{"formula": "HfTa3C2", "sg": "P63/mmc", "xc": "r²SCAN", "a [Å]": 3.134, "lattice parameter c [Å]": 20.23}
{"formula": "MgSc2Al9", "sg": "#123", "xc": "vdW-DF-cx", "DOS within ~0.4 eV of EF [states/eV per atom]": 0.381}
{"formula": "Ba2ZrGeO6", "sg": "#225", "case": "Ga replacing Ge, 1 out of 4", "xc": "r²SCAN", "a [Å]": 8.118, "⟨dNN⟩ (dopant site, 6-fold coordination) [Å]": 2.004, "relative variation of the volume per atom [%]": 1.157}
{"formula": "TiSi3TaC5", "sg": "P3m1", "xc": "r²SCAN+SOC", "DOS within ~0.4 eV of EF [states/eV per atom]": 0.188}
{"formula": "La9AlSn2", "sg": "#123", "case": "Pb replacing Sn, 1 out of 4", "xc": "AM05", "DOS within ~0.4 eV of EF [states/eV per atom]": 1.233}
{"formula": "Hf3SnS8", "sg": "P2/m", "case": "sheet, 1 layer", "xc": "HISS", "theoretical band gap [eV]": 2.18}
{"formula": "Ta3W2Mo", "case": "(100)-oriented slab, about 8 Å thick, orientation given in the ordered crystal's axes, with cobalt in place of the outermost tungsten", "xc": "GGA-PBEsol", "average nearest-neighbour interatomic distance [Å]": 2.574, "thickness t measured between outermost atomic centres [Å]": 7.033, "first-neighbor distance from a substitutional site to the film's host atoms [Å]": 2.297}
{"formula": "KCrOsO6", "sg": "P312", "case": "(11-20) surface, 7.6 Å film", "xc": "r²SCAN", "remark": "not the ground state", "surface energy [J/m2]": 0.01}
{"formula": "MnCoZn2", "sg": "I4/mmm", "case": "(100) surface, 5.5 Å film", "xc": "DFT-LDA", "remark": "doubtful: it includes the strain energy of another functional's geometry", "surface energy [J/m2]": 2.51}
{"formula": "Nb2C", "sg": "Pbcn", "case": "Cr substituting for Nb, 1 in 16", "xc": "GGA-PBEsol", "DOS within ~0.4 eV of EF [states/eV per atom]": 0.514}
{"formula": "Ti2Ta5", "sg": "I4/mmm", "case": "(100) surface, 8.2 Å film", "xc": "SevenNet-l3i5 (machine-learned potential)", "surface energy [J/m2]": 2.01}
{"formula": "Si3Ge2Sn", "sg": "#8", "case": "(010) surface plane, H-terminated 6.0 Å slab", "xc": "r²SCAN", "electron affinity χ [eV]": 3.24}
{"formula": "Ca3YPt4", "sg": "#139", "case": "neutral vacancy on the Ca sublattice (8-fold site), simulation box of 32 atoms", "xc": "BEEF-vdW", "DOS within ~0.4 eV of EF [states/eV per atom]": 0.292}
{"formula": "Sc2FeAl4Ge2", "sg": "#139", "case": "(100) surface plane, 6.0 Å thick layer", "xc": "r²SCAN", "work function [eV]": 4.24}
{"formula": "Zr3O", "sg": "#182", "case": "Mo replacing Zr, 1 out of 18", "xc": "HSE", "substitution energy E_sub [eV]": 1.76}
{"formula": "Rb2LiIrH6", "sg": "#164", "case": "(11-20) surface plane, 5.9 Å thick layer", "xc": "HSE", "surface energy [J/m2]": 0.29}